First-principles data

[ωB97M-V//r2SCAN+rVV10] AlF3 in its bulk form in R-3c, etch reaction AlF3(s) + 2 HCl(g) → AlFCl2(g) + 2 HF(g) (remark: only r2SCAN+rVV10 has a lab check's verdict): overall reaction energy, normalized per atom removed = 3.68 eV
[CCSD(T)//PBE0-D3(BJ)] gas-phase reaction Al(CH3CH(CH2)CH3)2(CH3O) → Al(CH3CH(CH2)CH3)(CH3O)(CH3) + CH3CHCH2 (remark: the same calculation in ωB97M-V missed its lab check on main-group barriers): enthalpy of activation at 298 K for a single step = 164.4 kJ mol⁻¹
[LAK on r2SCAN geometries] amorphous In-Ga-Zn oxide (In:Ga:Zn = 3:2:1), O atom (neighbours Ga at 1.80 Å (which has 4 O), Ga at 1.84 Å (3 O), Zn at 1.97 Å (4 O); 3.05 Å from the defect) at an O vacancy (charge +1; the missing O was bonded to 1 In, 1 Ga and 1 Zn; nearest metals Ga at 1.9 Å, Zn at 2.5 Å, In at 2.6 Å, In at 3.1 Å and Ga at 3.4 Å) (remark: not checked against measurements; a learned potential made the glass; it may ionize in a larger cell; this form is never the stable one in HSE06): ¹⁷O isotropic hyperfine coupling constant = -43.3 MHz, ¹⁷O hyperfine coupling A_xx (smallest-magnitude principal value) = -35.1 MHz, principal ¹⁷O HFCC (middle in magnitude) = -35.4 MHz, ¹⁷O hyperfine principal value (largest in magnitude) = -59.4 MHz
[r2SCAN+rVV10] vacuum-separated HfO2 (100) slab containing 6 cation planes and constructed from the non-centrosymmetric orthorhombic structure (space group Pca2_1), polar axis along c, each face with 2 extra O in peroxide form per 25 Å² surface cell (remark: not checked against measurements): average bond length d_avg of surface O coordinated to 3 metal atoms = 2.07 angstrom, average net atomic charge (Bader) of surface oxygen with 3 cation neighbors = -1.30 e, average bond length d_avg of surface O coordinated to 4 metal atoms = 2.21 angstrom, average net atomic charge (Bader) of surface oxygen with 4 cation neighbors = -1.35 e, mean bond length of peroxide O bound to 1 cation (at the surface) = 2.01 Å, mean Bader charge of peroxide O bound to 1 cation (at the surface) = -0.48 e
[LAK on r2SCAN geometries] In-Ga-Zn oxide (amorphous, 3:1:1 metal atomic ratio), O atom (bonded to 4 In; 3.32 Å from the defect) at interstitial H (charge -1; as a hydroxyl; nearest metals In at 2.7 Å, In at 2.7 Å, In at 3.0 Å, In at 3.3 Å and In at 3.5 Å) (remark: such values missed their lab check; a learned potential made the glass; it may ionize in a larger cell; metals trap two of the electrons, and in HSE06 such forms are almost never as stable as charge +1): oxygen-17 quadrupolar coupling C_Q = 3.04 MHz
[RPBE] germanium dangling bond back-bonded to three germanium atoms near the interface of GeO2 with Ge(001) (model #2), 2.3 Å into the Ge from interface 1, total charge 0, reaction: Ge• + H2 → Ge-H + H (remark: one path at one site in one model; the released atom ends up bonded, not free; not checked against measurements): forward barrier height = 1.04 eV
[DD-PBE0] interstitial O in amorphous In-Zn-O with an In/Zn atomic ratio of 1/3, at a site where it rests at charge 0 as a peroxide ion, with O bonded to Zn at 2.12 Å, In at 2.16 Å, and O bonded to Zn at 1.99 Å, Zn at 2.04 Å, Zn at 2.13 Å (remark: a learned potential made the glass; not checked against measurements, and a related check on crystals missed; one site in one model): (0/−2) defect level below the bottom of the conduction band = 0.96 eV, (0/−2) defect level above the top of the valence band = 1.82 eV
[LAK] Mo6 S8 Sb1 in R-3, No. 148, r2SCAN-optimized geometry: ρ₀λ product along a (constant mean free path approximation) = 70.0 ×10⁻¹⁶ Ω m², ρλ along the c axis at constant λ = 25.2 ×10⁻¹⁶ Ω m², ρ·λ (constant-MFP model, with ρ taken as 3/Tr σ) = 44.0 ×10⁻¹⁶ Ω m²
[BEEF-vdW on rescaled rev-vdW-DF2 geometries] single Si antisite atom on the Ta sublattice, 3.3 Å beneath the Si-terminated (10-12) surface of TaSi2 (remark: the same calculation in rev-vdW-DF2 missed its lab check on pure metals; metastable, as a structure with a displaced host atom lies lower): reaction energy ΔE for host + Si(s) → Si-substituted host + Ta(s) = 3.57 eV, energy change on moving the impurity to this site from an equivalent site 4.2 Å below the surface = -0.48 eV
[r²SCAN] m-zirconium dioxide, Ga diffusing interstitially, path: the lowest for long-range travel along one line, charge +1 (remark: a rival form or path lies close; not checked against measurements): activation energy for migration under hydrostatic strain, volume change -1.5% = 2.819 eV, activation energy for migration under hydrostatic strain, volume change +1.5% = 2.510 eV, migration energy at +2% biaxial strain in the (001) plane = 2.655 eV, hopping barrier at ε = -1% under uniaxial stress σ ∥ [100] = 2.600 eV, hopping barrier at ε = +1% under uniaxial stress σ ∥ [100] = 2.719 eV
[DLPNO-CCSD(T)/CBS//B3LYP-D4 plus ωB97M-V/SMD solvation] aqueous oxidation of the Si-H bond of Si(OSiH3)(SiH3)(OH)-H (a cluster model of silicon with oxygen) by H2O2, 3 additional explicit water molecules, 1 M etchant, stepwise oxidation (remark: this method missed its lab check; in ωB97M-V/SMD it lies below a neighboring minimum, so is no barrier from that side): relative Gibbs energy of TS1 (Si-O bond forming and H transfer, 25 °C, separated reactants taken as zero) = 68.8 kJ mol⁻¹
[rev-vdW-DF2] surface reaction CH3C(C)N_ads → CH3CC_ads + N_ads on single-crystal Co(0001): breaking C-N bond distance at the TS = 1.97 angstrom, modulus of the imaginary harmonic frequency of the transition structure on a rigid slab = 420 cm-1, net Bader charge of the adsorbate at the transition state = -1.20 e, ZPVE correction to the forward barrier height = -0.07 eV
[RPBE] ruthenium aluminide (RuAl) in Pm-3m, No. 221, under uniaxial tension along [110], all other stress components relaxed: σ_true (tension, ε = 1%) = 2.63 GPa, σ_true (tension, ε = 2.5%) = 6.38 GPa, σ_true (tension, ε = 5%) = 12.0 GPa, σ_true (tension, ε = 7.5%) = 16.9 GPa, σ_true (tension, ε = 10%) = 21.1 GPa, σ_true (tension, ε = 12.5%) = 24.7 GPa
[HSE] tetragonal (P42/nmc) phase of Hf0.25Zr0.75O2 doped with Y on 12.5% of cation sites, with 3.12% of the O sites vacant for charge compensation, zero stress, one Zr21Hf7Y4O62 special quasirandom structure (SQS) (remark: not checked against measurements; the tetragonal cell is distorted, and is tetragonal only on average): smallest pseudocubic lattice constant = 5.121 angstrom, middle pseudocubic lattice parameter = 5.122 angstrom, longest pseudocubic lattice parameter = 5.150 angstrom
[r2SCAN+rVV10] substitutional Co on the Se site in freestanding 2H-WSe2 monolayer (remark: a lower bound, as the guest's own compounds aren't counted; not checked against measurements): E^f[D^0] at the W-rich limit, with hcp Co as the Co reservoir = 3.16 eV, E^f[D^0] at the Se-rich limit, with hcp Co as the Co reservoir = 3.97 eV
[r2SCAN+rVV10] HfF4 adsorbed on amorphous SiO2 with 4.1 F per nm², coverage 0.69 per nm², intact (remark: one small patch, and a learned potential made the glass; the surface is metastable, as it has a lower form): surface distortion energy = 0.28 eV, molecular deformation energy on adsorption = 0.17 eV, interaction energy between the deformed adsorbate and the deformed surface = -1.25 eV, E_ads,nl (nonlocal dispersion part of the adsorption energy) = -0.39 eV, adsorption ΔZPE = 0.04 eV, highest harmonic vibrational frequency of the adsorbate = 668 cm-1